Calculated properties

According to harmonic transition-state theory on RPBE//rev-vdW-DF2, the reaction Hf(N(CH3)2)2CpN* + H* → Hf(N(CH3)2)CpN* + HN(CH3)2* on Hf/N-terminated HfN(100) (remark: a much lower path may exist) has a log10(kf/s⁻¹) at 200 °C, per site at unit coverages of -8.2, a log10(kf/s⁻¹) at 300 °C, per site at unit coverages of -4.4, a log10(kf/s⁻¹) at 400 °C, per site at unit coverages of -1.7 and a log10 of the reverse rate coefficient in s⁻¹ per surface site at 300 °C, for unit coverages of the reacting species of -3.6.
At the harmonic transition-state theory on optB88-vdW//rev-vdW-DF2 level, the reaction Al(N(CH3)2)Cl* → Al(N(CH3)2)* + Cl* on Al/Cu-terminated θ-CuAl2(101) (remark: the same calculation in rev-vdW-DF2 missed its lab check on barriers) shows a log10 of the forward rate constant in s⁻¹ at 200 °C of 4.6, a log10 of the forward rate constant in s⁻¹ at 300 °C of 6.0, a log10 of the forward rate constant in s⁻¹ at 400 °C of 7.0 and a log10 of the reverse rate coefficient in s⁻¹ per surface site at 300 °C, for unit coverages of the reacting species of 8.7.
At the harmonic transition-state theory on rev-vdW-DF2 level, the reaction MoH2Cp2* + O* → MoH2(Cp)* + cyclo[CH(O)CHCHCHCH]* on Mo(110) precovered with 11.4 O per nm² (1.75 nm² cell) (remark: this method missed its lab check on clean surfaces' barriers; an adsorbate's ring lies on the surface, and has nearly left its metal; the layer rearranges into a lower form than its reference; the layer has a lower arrangement that the search missed; the barrier may be far too high, as the path may not begin at the reactant's lowest pose; the barrier may be too low, as DFT didn't follow the whole path; DFT didn't follow the whole path; may be too fast, as any rise to the separated fragments isn't counted) shows a log10(kf/s⁻¹) at 200 °C, per site at unit coverages of -9.7, a log10(kf/s⁻¹) at 300 °C, per site at unit coverages of -5.7 and a log10(kf/s⁻¹) at 400 °C, per site at unit coverages of -2.9.
According to harmonic transition-state theory on RPBE//rev-vdW-DF2, the cleavage of one H atom from adsorbed CH₃CCHC to form CH₂CCHC* and H* on the Sc/Si termination of ScSi(010) (axes chosen so that c < a < b) has a log10 of the forward rate constant in s⁻¹ at 200 °C of 0.1, a log10 of the forward rate constant in s⁻¹ at 300 °C of 2.3, a log10 of the forward rate constant in s⁻¹ at 400 °C of 3.8 and a log10 of the reverse rate coefficient in s⁻¹ per surface site at 300 °C, for unit coverages of the reacting species of 6.1.
According to harmonic transition-state theory on rev-vdW-DF2, AlCl₃* dissociation to AlCl₂* + Cl* on the (110) face of Al-terminated Al₃Ta carrying 8.6 CH₃ per nm² (1.4 nm² cell) (remark: this method missed its lab check on clean surfaces' barriers; an adsorbed state may be short-lived; the layer has a lower arrangement that the search missed; no saddle was found on the path; may be too fast, as any rise to the separated fragments isn't counted) has a log10 of the forward rate constant in s⁻¹ at 200 °C of -7.2, a log10 of the forward rate constant in s⁻¹ at 300 °C of -3.8 and a log10 of the forward rate constant in s⁻¹ at 400 °C of -1.4.
According to harmonic transition-state theory on rev-vdW-DF2, the reaction Ru(tmm)(CO)3* → Ru(tmm)(CO)2* + CO* on Al-terminated RuAl(100) precovered with 14.9 Al per nm² (1.61 nm² cell, tmm: trimethylenemethane) (remark: this method missed its lab check on clean surfaces' barriers; the surface itself rearranges; an adsorbed state may be short-lived; the saddle has no imaginary mode on a rigid slab; the layer is metastable; may be too fast, as any rise to the separated fragments isn't counted) has a log10 of the forward rate constant in s⁻¹ at 200 °C of 11.9, a log10 of the forward rate constant in s⁻¹ at 300 °C of 12.1 and a log10 of the forward rate constant in s⁻¹ at 400 °C of 12.2.
At the harmonic transition-state theory on optB88-vdW//rev-vdW-DF2 level, *SiI₂OH → *SiIOH + *I on Mo₅Si₃(110) (Si-terminated) (remark: the same calculation in rev-vdW-DF2 missed its lab check on barriers) shows a log10 of the forward rate constant in s⁻¹ at 200 °C of 9.1, a log10 of the forward rate constant in s⁻¹ at 300 °C of 9.7, a log10 of the forward rate constant in s⁻¹ at 400 °C of 10.1 and a log10 of the reverse rate coefficient in s⁻¹ per surface site at 300 °C, for unit coverages of the reacting species of 1.6.
According to harmonic transition-state theory on rev-vdW-DF2, the reaction Ir(cod)(Cp)* + H* → Ir(cod)* + CpH* on Ir(100) (cod: 1,5-cyclooctadiene) (remark: this method missed its lab check on barriers; the path may rise further; only an estimate, as no saddle converged) has a log10(kf/s⁻¹) at 200 °C, per site at unit coverages of 8.1, a log10(kf/s⁻¹) at 300 °C, per site at unit coverages of 8.8, a log10(kf/s⁻¹) at 400 °C, per site at unit coverages of 9.3 and a log10 of the reverse rate coefficient in s⁻¹ per surface site at 300 °C, for unit coverages of the reacting species of -17.5.